Calculations on a neutral vacancy on the boron sublattice (9-fold site) in Ta$_3$B$_4$ (Immm) (35-atom cell) with r²SCAN yield a mean outward displacement of first-shell atoms from the defect site of 0.004 Å and a maximum host-atom displacement of 0.040 Å.
Calculations on a (100)-oriented Pb$_3$STe$_2$ surface (I4/mmm) (8.9 Å film) with PBE yield an electron affinity of 3.9 eV.
With r²SCAN, we obtain for ordered W$_{0.5}$Mo$_{0.5}$O$_3$ (P4mm) a calculated maximum bandgap in the neighbourhood of the Fermi energy of 0.491 eV and a calculated gap between the highest occupied and lowest unoccupied levels of 0.491 eV.
Calculations on a (11$\bar{2}$0)-oriented Ge$_5$Si surface (P3m1) (8.1 Å film, hydrogen-capped) with PET-OMat-S (machine-learned potential) yield an excess energy per unit surface area vs. the bulk and free H$_2$ molecules of 0.222 J m⁻².
Calculations on RuNiGe$_2$ (P4/mmm) with r²SCAN yield an electronic DOS in a window of about ±0.2 eV centered on the Fermi energy of 0.452 states/eV per atom and a mean Fermi speed of 4.605 10⁵ m/s.
With HSE06@PBE, we obtain for the (001) surface of GeSi3O8 (Immm) (9.1 Å film) a calculated energy band gap of 4.1 eV.
Calculations on a slab model of the (0001) surface of GeO$_2$ (about 10 Å thick, with Se for the outermost O) with r2SCAN+D3(BJ) yield an electron affinity of 5.4 eV.
With PBE, we obtain for a (11$\bar{2}$0)-oriented Ga$_2$AlP$_2$As surface (P3m1) (9.8 Å film) a VBM depth below vacuum of 5.3 eV.
Calculations on Os (P63/mmc) with rev-vdW-DF2 yield an electronic DOS in a window of about ±0.2 eV centered on the Fermi energy of 0.583 states/eV per atom and a mean Fermi speed of 8.037 10⁵ m/s.
Calculations on a neutral vacancy on the strontium sublattice in Sr$_2$BN$_2$Br (R$\bar{3}$m) (24-atom cell) with PBE yield a net spin magnetization integrated over the cell of 2 μB and a max. atomic spin moment m$_s$ of 0.527 μB.
Calculations on a sheet of CrGaS2Br2 (Pmm2) (2 layers) with LDA yield a max. atomic spin moment m$_s$ of 2.670 μB.
With PBEsol, we obtain for a (001)-oriented FeB-type TiSi surface (Pnma) (5.0 Å film) (remark: doubtful: it includes the strain energy of another functional's geometry) a specific surface energy of 2.6 J m⁻².